{"formula": "Hf6Si2P", "sg": "P31m", "case": "Si_P⁰, 54-atom host supercell", "xc": "DFT-PBEsol", "density of states within about 0.4 eV of the Fermi level [states/eV per atom]": 0.380}
{"formula": "MgCu2Zn3O6", "sg": "P31m", "xc": "DFT-r2SCAN", "density [g/cm³]": 5.244, "mean distance to the nearest neighbour [Å]": 1.953, "lattice constant a [Å]": 5.537, "lattice constant c [Å]": 5.290, "mean distance from Cu to its 4 nearest neighbours [Å]": 1.966}
{"formula": "Ga6NP3As2", "sg": "Pm", "case": "V_As⁰ (site 1 of 2), 24 atoms per supercell, pure elements as reference", "xc": "PBEsol+D3(BJ)", "remark": "doubtful: it includes the strain energy of another functional's geometry", "defect formation energy [eV]": 2.7}
{"formula": "Y3ScO6", "sg": "R-3", "case": "Ir_Sc (site 1 of 2), site fraction 1/4", "xc": "r2SCAN+D3(BJ)", "substitution energy [eV]": 8.1}
{"formula": "Y4AsSe3", "sg": "I4/mmm", "case": "S_Se (site 1 of 2), site fraction 1/12", "xc": "DFT-r2SCAN", "lattice constant a [Å]": 5.755, "lattice constant c [Å]": 11.55, "mean distance from the doped site to its 6 nearest neighbours [Å]": 2.836, "change in volume per atom [%]": -0.724}
{"formula": "NbTe3", "sg": "P2_1/m", "xc": "DFT (LDA)", "density of states within about 0.4 eV of the Fermi level [states/eV per atom]": 0.525}
{"formula": "Al3AsSb2(10-10) surface", "sg": "P6_3mc", "case": "film 7.3 angstroms in thickness", "xc": "DFT-HSE06", "calculated band gap [eV]": 1.5}
{"formula": "MoAl12", "sg": "Im-3", "case": "W substituting for Mo, 1 in 4", "xc": "PET-MAD-S 1.6 (machine-learned potential)", "substitution energy [eV]": 0.4}
{"formula": "MoIr8(100) surface", "sg": "I4/mmm", "case": "film 12.2 angstroms in thickness", "xc": "DFT-r2SCAN", "surface energy [J/m²]": 3.2}
{"formula": "Sc4CoCu3", "sg": "P4/mmm", "xc": "HISS", "calculated band gap [eV]": 0.0}
{"formula": "Mn5Fe", "sg": "P-6m2", "xc": "DFT-r2SCAN", "remark": "doubtful: it includes the strain energy of another functional's geometry", "energy of formation [eV per atom]": 0.6}
{"formula": "YLuS3(110) surface", "sg": "Cmcm", "case": "film 14.3 angstroms in thickness", "xc": "PET-MAD-S 1.6 (machine-learned potential)", "surface energy [J/m²]": 1.1}
{"formula": "Cr23C6", "sg": "Fm-3m", "case": "Si_C, site fraction 1/6", "xc": "SevenNet-0 (machine-learned potential)", "substitution energy [eV]": 1.4}
{"formula": "Ge2ZrF8", "sg": "C2/m", "case": "sheet, 2 layers", "xc": "HISS", "electron affinity [eV]": 1.7}
{"formula": "Fe2PtNi", "sg": "I4/mmm", "case": "V_Pt⁰, 32 atoms per supercell, pure elements as reference", "xc": "SevenNet-l3i5 (machine-learned potential)", "defect formation energy [eV]": 3.2}
{"formula": "ScMoO2", "sg": "R-3m", "xc": "DFT-PBEsol", "energy of formation [eV per atom]": -2.2}